Simulation summary

| Compound | System | Theory | Remark | Result |
|---|---|---|---|---|
| H-terminated Ge(100)-(2×1) with one H per dimer atom | reaction Ge-H* + GaMe3 → Ge-Me* + GaHMe2 (ligand's swap with surface hydrogen), cell cross-section 1.28 nm² parallel to the surface | transition-state theory on HSE06-D3(BJ)//r²SCAN+rVV10 | not checked against measurements | log10 of the rate of crossing the barrier in s⁻¹ (from the gas at 1 Torr, per free site, 100 °C) -9.3; log10 of the rate of crossing the barrier in s⁻¹ (from the gas at 1 Torr, per free site, 200 °C) -7.5; log10 of the rate of crossing the barrier in s⁻¹ (from the gas at 1 Torr, per free site, 300 °C) -6.3; log10 of the rate of crossing the barrier in s⁻¹ (from the gas at 1 Torr, per free site, 400 °C) -5.4; log10 of the rate constant of crossing the barrier in s⁻¹ (from the adsorbed state, 100 °C) -4.4; log10 of the rate constant of crossing the barrier in s⁻¹ (from the adsorbed state, 200 °C) -0.9 |
| β-Si3N4(0001) surface with 6.0 NH2 groups and 6.0 NH groups per nm² | etch step (*N)2(*NH)Sn(NH2) + HF(g) → (*N)2(*NH)SnF + NH3(g) (HF replacing NH2; Sn in place of the reacting Si atom), computational cell spanning 1.50 nm² in the surface plane | transition-state theory on HSE06-D3(BJ)//r²SCAN+rVV10 with a ωB97M-V cluster correction | r2SCAN+rVV10 missed its lab check on barriers | log10 of the rate of crossing the barrier in s⁻¹ (from the gas at 1 Torr, per free site, 600 °C) 4.8; log10 of the rate constant of crossing the barrier in s⁻¹ (from the adsorbed state, 25 °C) 7.4; log10 of the rate constant of crossing the barrier in s⁻¹ (from the adsorbed state, 250 °C) 9.6; log10 of the rate constant of crossing the barrier in s⁻¹ (from the adsorbed state, 600 °C) 10.8 |
| (101) face of α-cristobalite (SiO2) bearing 4.9 single silanols (≡Si–OH) per square nanometre | reaction O-AlCl(OH)* + H2O → O-Al(OH)2* + HCl (co-reactant's ligand exchange; following O-H* + AlCl3 → O-AlCl2* + HCl and then O-AlCl2* + H2O → O-AlCl(OH)* + HCl; the grafted Al is bonded to one O and one OH of the surface), calculated in a cell of 1.63 square nanometers | transition-state theory on HSE06-D3(BJ)//r²SCAN+rVV10 | r2SCAN+rVV10 missed its lab check on barriers; a higher saddle may lie on the way; the products lie above the transition state | log10 of the rate of crossing the barrier in s⁻¹ (from the gas at 1 Torr, per free site, 200 °C) 0.4; log10 of the rate of crossing the barrier in s⁻¹ (from the gas at 1 Torr, per free site, 300 °C) 0.6; log10 of the rate of crossing the barrier in s⁻¹ (from the gas at 1 Torr, per free site, 400 °C) 0.8; log10 of the rate constant of crossing the barrier in s⁻¹ (from the adsorbed state, 100 °C) -0.9; log10 of the rate constant of crossing the barrier in s⁻¹ (from the adsorbed state, 200 °C) 1.9; log10 of the rate constant of crossing the barrier in s⁻¹ (from the adsorbed state, 300 °C) 3.8 |
| Si(111) with every top Si atom bearing a single H | etch step Cl2(g) → Cl (on a further Si) + Cl (on a further Si), with the surface's Si-Si and Si-Si parted, and Si-H formed (the first reaction of Cl2 near the Ge-Si back bond of (*Si)GeCl3), simulation cell with a 1.15 nm² cross-section parallel to the surface | transition-state theory on RPBE//r²SCAN+rVV10 | r2SCAN+rVV10 missed its lab check on barriers; another bond may react more easily | log10 of the rate of crossing the barrier in s⁻¹ (from the gas at 1 Torr, per free site, 25 °C) -14.9; log10 of the rate of crossing the barrier in s⁻¹ (from the gas at 1 Torr, per free site, 250 °C) -7.5; log10 of the rate of crossing the barrier in s⁻¹ (from the gas at 1 Torr, per free site, 600 °C) -3.5 |